compound	symmetry	case	theory	remark	formation energy E_f [eV]
Mn2ZnC	P63/mmc	neutral zinc vacancy defect (v_Zn), 32-atom cell, from the pure elements	PET-OMat-S (machine-learned potential)	-	1.69
Ge8SiC	Imm2	neutral Ge vacancy (site 7 of 8), 50-atom cell, from the pure elements	DFT-LDA	doubtful: it includes the strain energy of another functional's geometry	2.06
UPb2TeO8	P21/c	neutral oxygen vacancy defect (v_O) (site 4 of 4), 24-atom cell, from the pure elements	GGA-PBEsol	-	1.50
Ba2CuO4	I4/mmm	neutral hydrogen at an interstitial site (H_i), 35-atom cell, from the pure elements	optPBE-vdW	doubtful: it includes the strain energy of another functional's geometry	-1.12
Sr4SbBr5	C2/m	neutral strontium vacancy defect (v_Sr) (next to 4 Br and 2 Sb), 30-atom cell, from the pure elements	GGA-PBEsol	-	3.75
Hf2NbAl	P4/mmm	neutral hafnium vacancy defect (v_Hf), 32-atom cell, from the pure elements	GGA-PBEsol	-	2.70
SrCuAs	I41md	neutral Cu vacancy, 54-atom cell, from the pure elements	GGA-PBEsol	-	0.27
Rb2ReCl6	Fm-3m	neutral chlorine vacancy defect (v_Cl), 36-atom cell, from the pure elements	r²SCAN	not the ground state	2.97
Hf2Sn2S5Se3	Pm	neutral tin-on-sulfur antisite defect (Sn_S) (site 2 of 5), 24-atom cell, from the pure elements	mBEEF	doubtful: it includes the strain energy of another functional's geometry	4.28
TiAgCu4	F-43m	neutral Cu vacancy, 24-atom cell, from the pure elements	r²SCAN	-	1.00
In2STe2	Fdd2	neutral In vacancy, 30-atom cell, from the pure elements	HSE	-	2.39
ordered Hf0.5Ti4.5Ge3	P312	neutral hafnium-on-titanium antisite defect (Hf_Ti) (site 1 of 4), 32-atom cell, from the pure elements	optB86b-vdW	doubtful: it includes the strain energy of another functional's geometry	-0.11
Cu2Ge	P4/nmm	neutral Cu-on-Ge antisite, 24-atom cell, Cu-rich	r2SCAN+D3(BJ)-ATM	-	0.86
TaW3S3Se5	Pm	neutral selenium-on-sulfur antisite defect (Se_S) (site 1 of 3), 24-atom cell, from the pure elements	HSE06+D3(BJ)	doubtful: it includes the strain energy of another functional's geometry	0.47
Pd6NiCu	C2/m	neutral palladium-on-copper antisite defect (Pd_Cu), 32-atom cell, from the pure elements	BEEF-vdW	doubtful: it includes the strain energy of another functional's geometry	0.40
Mg6VZnO8	P4/mmm	neutral oxygen vacancy defect (Va_O) (next to 5 Mg and 1 V), 32-atom cell, from the pure elements	HSE	-	6.57
CdZn5SSe5	Cm	neutral native zinc interstitial (Zn_i), 36-atom cell, from the pure elements	MACE-MPA-0 (machine-learned potential)	-	1.76
Mo3Pt2Cu3	P-4m2	neutral Cu vacancy (next to 4 Cu, 4 Mo and 4 Pt), 32-atom cell, from the pure elements	GGA-PBEsol	-	1.45
Cs2PtP2	Cmcm	neutral phosphorus vacancy defect (v_P), 30-atom cell, from the pure elements	HSE	doubtful: it includes the strain energy of another functional's geometry	2.13
Sc3PdCu8	P3m1	neutral palladium-on-copper antisite defect (Pd_Cu) (site 3 of 4), 36-atom cell, from the pure elements	PET-OMat-S (machine-learned potential)	-	-0.80
Hf2TiS5Se	-	neutral selenium-on-sulfur antisite defect (Se_S) (site 2 of 5) in a sheet, 27-atom cell, from the pure elements	GGA-PBEsol	-	0.43
Al5P2AsSb2	Cm	neutral phosphorus vacancy defect (v_P) (site 1 of 2), 30-atom cell, from the pure elements	PET-OMat-S (machine-learned potential)	-	3.47
Zr2MoN3	C2/m	neutral zirconium vacancy defect (v_Zr) (site 1 of 2), 36-atom cell, from the pure elements	GGA-PBEsol	-	3.90
GaAl3P3As	Amm2	neutral gallium-on-aluminum antisite defect (Ga_Al) (next to 1 As and 3 P), 32-atom cell, from the pure elements	PBEsol+D3(BJ)	doubtful: it includes the strain energy of another functional's geometry	0.31